Simulation summary

r²SCAN gives a Ga atom (bonded to 5 O; 3.24 Å from the defect) at interstitial H (charge -1; as a hydroxyl; nearest metals Ga at 2.4 Å, Zn at 2.4 Å, Zn at 2.7 Å, Zn at 3.1 Å and Zn at 3.2 Å) in amorphous Ga-Zn oxide (Ga:Zn = 1:1) (remark: not checked against measurements; a learned potential made the glass; metals trap two of the electrons, and in HSE06 such forms are almost never as stable as charge +1; includes a lasting rearrangement of the glass; without the cell's charged background, about 0.2 eV higher per unit of positive charge; with the core hole its sign may differ) an initial-state Ga 1s binding-energy shift (relative to its element's mean in the defect-free film) of -0.07 eV and an initial-state Ga 1s binding-energy shift (relative to the same atom without the defect) of -0.21 eV.
GGA-PBEsol gives tetragonal NaSn5 in P-421m (r2SCAN structure) a mean Fermi velocity of 10.9 ×10⁵ m/s.
LC-ωPBE-D3(BJ)/SMD//B3LYP-D4 predicts that the aqueous reaction HF + H4O4Si2 (SMILES O[Si]1(O)O[SiH2]O1) → SiF(OH)2(OSiH2OH) (undissociated molecules at 1 mol/L in pure water, no explicit solvent) (remark: checked against only a few measurements; the continuum hydrates HF too weakly) has a Gibbs energy of reaction at 25 °C of -114.6 kJ/mol.
HSE predicts that substitutional Os (Os_C) in diamond (carbon) (in its lowest form at each charge) has an isotropic principal value of the elastic dipole (positive if it expands the crystal) (charge 0) of 40.0 eV.
harmonic transition-state theory on r2SCAN+rVV10//rev-vdW-DF2 predicts that the reaction CH3CH(CH3)O* + N2H4* → CH3CH(CH3)OH* + NH2NH* on the N/Ti-terminated TiN(100) surface (remark: the same calculation in rev-vdW-DF2 missed its lab check on barriers) has a log10 of the backward rate constant in s⁻¹ (300 °C, per site at unit coverages) of 13.1.
transition-state theory on r2SCAN+rVV10 predicts that one CO2 molecule in B- and P-doped silica glass with B:P:Si = 3:2:14 (simulated as Si28B6P4O75) (at one cell's bottleneck, in a ring of 5 Si, 3 B, 1 P and 9 O atoms, centred 1.69 Å from the nearest atom of the undisturbed glass, closest contact C to O 2.37 Å) (remark: not checked against measurements; the glass is a bond-switching model; may hold only below about 10^4 Pa; uncertain by an order of magnitude or more; a real film may be far more permeable) has a log10 of the permeability in mol/(m s Pa) (that cell's, dilute gas, 25 °C) of -37.6.
transition-state theory on HSE06-D3(BJ)//r2SCAN+rVV10 gives the reaction Mo(C6H6)2 → Mo(C6H6)* + C6H6 at a full inhibitor layer of acetylacetone (enol) (bound by Hacac + OH* → C5H7O2* + H2O; 3.6 per nm²) on a-Al2O3 with a surface OH coverage of 7.2 per nm² (1.11 nm² cell, gas at 10 Pa) (remark: not checked against measurements; a higher saddle may lie on the way; a structure isn't fully relaxed; from a constrained structure, not a true saddle; one patch of a glass that a learned potential made; the slab has a lower form; with estimated vibrations) a log10 of the net rate per site in s⁻¹, ignoring competing reactions (150 °C) of -52.3, a log10 of the net rate per site in s⁻¹, ignoring competing reactions (250 °C) of -42.1 and a log10 of the net rate per site in s⁻¹, ignoring competing reactions (350 °C) of -35.2.
HISS gives interstitial O2 in a-InGaZnO with In:Ga:Zn = 1:2:1 (remark: a learned potential made the glass; not checked against measurements, and a related check on crystals missed) a standard deviation over sites beside voids of the effective correlation energy U of 0.39 eV.